Simulation summary

We ran r2SCAN+rVV10 on I4/mmm titanium trialuminide (101) on Pbcn dimolybdenum carbide (101) and found that its ideal work of separation (W_sep) is 4.48 J/m2, its shortest nearest-neighbour distance across the interface is 2.12 Å and its ΔΦ (TiAl3 relative to Mo2C) is 0.44 eV. We ran r2SCAN+rVV10 on Pm-3m LaPd3(111) on Pnma SrCaGe(100) (remark: this method failed a lab check: work of separation) and found that its ideal work of separation (W_sep) is 1.32 J/m2. When titanium nitride (001) in contact with C-terminated ditungsten carbide (110) is calculated with r2SCAN+rVV10, the separation work is 2.40 J/m2, the work of adhesion Wad (at most 2γ_metal) is 2.40 J/m2, the equilibrium contact angle is 70 ° and the equilibrium interface separation deq is 2.09 Å. When Pm-3m TmMg(110) on I-42d silver indium selenide (101) is calculated with r2SCAN+rVV10 (remark: this method failed a lab check: work of separation), the ideal work of separation (W_sep) is 2.19 J/m2. We ran r2SCAN+rVV10 on Pmmn Ag3Sn(100) on R-3m Ba3Nb2O8(0001) (remark: this method failed a lab check: work of separation) and found that its ideal work of separation (W_sep) is 0.49 J/m2. We ran r2SCAN+rVV10 on Fm-3m tin telluride (100) on P212121 barium metasilicate (001) and found that its ideal work of separation (W_sep) is 0.54 J/m2, its shortest nearest-neighbour distance across the interface is 2.26 Å and its interface dipole is 1.88 eV. When Fm-3m cobalt disilicide (110) on F-43m gallium phosphide (110) is calculated with r2SCAN+rVV10 (remark: this method failed a lab check: work of separation), the ideal work of separation (W_sep) is 2.04 J/m2. We ran r2SCAN+rVV10 on osmium(0001) in contact with scandium diboride (10−11) and found that its separation work is 4.20 J/m2, its work of adhesion Wad (at most 2γ_metal) is 4.20 J/m2, its equilibrium contact angle is 81 ° and its equilibrium interface separation deq is 1.78 Å. When P63/mmc molybdenum ditelluride (0001) on P63/mmc sodium phosphide (0001) is calculated with r2SCAN+rVV10, the ideal work of separation (W_sep) is 0.40 J/m2, the shortest nearest-neighbour distance across the interface is 3.14 Å and the interface dipole is 1.80 eV. We ran r2SCAN+rVV10 on Cmcm TiSi2(010) on P4/nmm TmOI(001) (remark: this method failed a lab check: work of separation) and found that its ideal work of separation (W_sep) is 0.49 J/m2. We ran r2SCAN+rVV10 on TiN(001) on C-ended MoC(0001) (tungsten carbide structure) and found that its separation work is 4.19 J/m2, its work of adhesion Wad (at most 2γ_metal) is 3.56 J/m2, its equilibrium contact angle is 0 ° and its equilibrium interface separation deq is 1.89 Å. When Pm-3n Nb3Au(100) on I4/mcm diiron boride (001) is calculated with r2SCAN+rVV10, the ideal work of separation (W_sep) is 4.77 J/m2, the shortest nearest-neighbour distance across the interface is 2.25 Å and the ΔΦ (Nb3Au relative to Fe2B) is -0.85 eV.